First-principles data

Crystal  Symmetry  System  Functional  Remark  Result  measured
Ga₂Al₂As₃P  Fmm2, no. 42  -  PW91  -  atomic volume 23.0 Å3/atom  -
(0001)-oriented hexagonal close-packed germanium surface  -  film 7.5 angstroms in thickness  LDA  -  E_vac − E_F 4.57 eV  Ge (Fd-3m): work function 4.6 eV (photoelectric)
InAlO₃  P1, no. 1  silicon atom occupying an aluminum lattice site (6-fold site), on 1 of 6 sublattice sites  GGA-PBE  -  energy of substitution 1.93 eV  -
MgIn₅  P6̄2m, no. 189  -  AM05  doubtful: it includes the strain energy of another functional's geometry  ΔH_f -0.01 eV per atom  -